compound, symmetry, case, method, remark, F–C distance to the 2 nearest C neighbors [Å], d(F–C) for the 3rd–4th nearest C atoms [Å]
C (carbon), "Fd-3m, cubic", "interstitial F atom, in the q = +1 charge state", GGA-PBEsol, "from a small supercell, whose images affect the defect strongly", 1.34, 1.89